Calculated properties

tetragonal HfO6RuSr2 (P4/mbm, No. 127), -1% (001) biaxial strain by r²SCAN => lattice strain perpendicular to the (001) planes 0.587 %